formula; system; functional; remark; in-plane lateral strain [%]
WSeTe; sheet, +3% uniaxial strain along a shortest lattice vector; DFT (PBE); -; -0.889
Sn2TiSe6; sheet, +3% uniaxial strain along the shortest lattice vector; DFT (PBE); -; -1.357
PtPdSe2S2; sheet, +0.75% uniaxial strain along the shortest lattice vector; DFT (PBEsol); -; -0.026
WSSe; sheet, in-plane uniaxial ε = +3%, ⊥ shortest lattice translation; DFT (PBEsol); -; -0.505
Fe2STe; sheet, in-plane uniaxial ε = +2.4%, ⊥ shortest lattice translation; DFT (PBEsol); doubtful; -0.326
Pt3TeSSe4; sheet, +1.6% uniaxial strain along a shortest lattice vector; DFT (PBEsol); -; -0.432
SnGeO4; sheet, -0.8% uniaxial strain along the shortest lattice vector; DFT (PBEsol); -; 0.229
NbW2S6; sheet, -1.2% uniaxial strain along a shortest lattice vector; DFT-LDA; -; 0.256